compound; space group; method; bulk modulus B0 [GPa]
ordered SnS₀.₆Se₀.₄; C2/m, monoclinic; PET-OMAD-S (machine-learned potential); 55
In₂Ga₂AlP₅; I-4m2, tetragonal; PBEsol; 77
In₄NP₂As; Amm2, orthorhombic; PBEsol; 70
La₂ScSnN; P4/mmm, tetragonal; PET-OMAD-S (machine-learned potential); 76
Ca₃AlO; Pm-3m, cubic; HSE03; 53
Ca₄N₂HI; R-3m, rhombohedral; LDA; 62
AgTaWMo; Pmmm, orthorhombic; PBEsol; 236
Ti₂CrH₂; I4/mmm, tetragonal; SevenNet-l3i5 (machine-learned potential); 138